Q: What does ωB97M-V//PBE0-D3(BJ) give for the gas-phase reaction Sn(hmds)2 → Sn(hmds) + hmds (hmds: bis(trimethylsilyl)amido) (remark: not checked against measurements)?
A: The bond dissociation enthalpy, ΔH_298 is 329.2 kJ mol⁻¹, the free energy change ΔG for the reaction at 298 K, 1 bar is 256 kJ mol⁻¹, the free energy change ΔG for the reaction at 500 K, 1 bar is 205 kJ mol⁻¹ and the free energy change ΔG for the reaction at 700 K, 1 bar is 154 kJ mol⁻¹.

Task: estimate the PBE0-D3(BJ) result for the gas-phase reaction SiF3Br → SiF3 + Br.
Answer: bond dissociation enthalpy, ΔH_298 403.4 kJ mol⁻¹ and entropy change of the reaction at 298 K and 1 bar 138 J/(mol K)

Q: What does ωB97M-V//PBE0-D3(BJ) give for the gas-phase reaction Al(NH2)2(NMe2) → Al(NH2)2 + NMe2 (remark: not checked against measurements)?
A: The bond dissociation enthalpy, ΔH_298 is 395.5 kJ mol⁻¹, the free energy change ΔG for the reaction at 298 K, 1 bar is 342 kJ mol⁻¹, the free energy change ΔG for the reaction at 500 K, 1 bar is 305 kJ mol⁻¹ and the free energy change ΔG for the reaction at 700 K, 1 bar is 269 kJ mol⁻¹.

Task: estimate the ωB97M(2)//PBE0-D3(BJ) result for the gas-phase reaction ScCl2(OH) → ScCl2 + OH (remark: not checked against measurements).
Answer: bond dissociation enthalpy, ΔH_298 536.7 kJ mol⁻¹

Q: What does PBE0-D3(BJ) give for the gas-phase reaction CuBr2 → CuBr + Br?
A: The bond dissociation enthalpy, ΔH_298 is 221.3 kJ mol⁻¹ and the entropy change of the reaction at 298 K and 1 bar is 121 J/(mol K).

Task: estimate the CCSD(T)//PBE0-D3(BJ) result for the gas-phase reaction GaMe2(NCO) → GaMe2 + NCO (remark: not checked against measurements).
Answer: bond dissociation enthalpy, ΔH_298 459.9 kJ mol⁻¹

Task: estimate the ωB97M(2)//PBE0-D3(BJ) result for the gas-phase reaction Hf(nPr)Cl3 → HfCl3 + nPr (remark: not checked against measurements).
Answer: bond dissociation enthalpy, ΔH_298 310.9 kJ mol⁻¹

Task: estimate the ωB97M(2)//PBE0-D3(BJ) result for the gas-phase reaction InMe2(OiPr) → InMe(OiPr) + Me (remark: not checked against measurements).
Answer: bond dissociation enthalpy, ΔH_298 264.1 kJ mol⁻¹

Q: What does ωB97M(2)//PBE0-D3(BJ) give for the gas-phase reaction TaCl4 → TaCl3 + Cl (remark: a ground state's spin is unsure)?
A: The bond dissociation enthalpy, ΔH_298 is 419.8 kJ mol⁻¹.

Q: What does r2SCAN-D4//PBE0-D3(BJ) give for the gas-phase reaction AlF3(OMe2) → AlF3 + Me2O (remark: this method missed its lab check)?
A: The bond dissociation enthalpy, ΔH_298 is 149.3 kJ mol⁻¹.

Q: What does ωB97M(2)//PBE0-D3(BJ) give for the gas-phase reaction NbCl4(OMe) → NbCl4 + OMe (remark: not checked against measurements)?
A: The bond dissociation enthalpy, ΔH_298 is 329.0 kJ mol⁻¹.

Task: estimate the CCSD(T)//PBE0-D3(BJ) result for the gas-phase reaction ScCl3(OMe2) → ScCl3 + Me2O (remark: not checked against measurements).
Answer: bond dissociation enthalpy, ΔH_298 157.1 kJ mol⁻¹

Task: estimate the ωB97M(2)//PBE0-D3(BJ) result for the gas-phase reaction Bi(OH)3 → Bi(OH)2 + OH (remark: not checked against measurements).
Answer: bond dissociation enthalpy, ΔH_298 336.3 kJ mol⁻¹

Q: What does ωB97M(2)//PBE0-D3(BJ) give for the gas-phase reaction AlCl → Al + Cl (remark: not checked against measurements)?
A: The bond dissociation enthalpy, ΔH_298 is 508.2 kJ mol⁻¹.

Task: estimate the r2SCAN-D4//PBE0-D3(BJ) result for the gas-phase reaction ZrEt3 → ZrEt2 + Et (remark: not checked against measurements; a ground state's spin is unsure).
Answer: bond dissociation enthalpy, ΔH_298 241.9 kJ mol⁻¹

Task: estimate the PBE0-D3(BJ) result for the gas-phase reaction ScCl2(NEtMe) → ScCl2 + NEtMe (remark: not checked against measurements).
Answer: bond dissociation enthalpy, ΔH_298 360.0 kJ mol⁻¹ and entropy change of the reaction at 298 K and 1 bar 176 J/(mol K)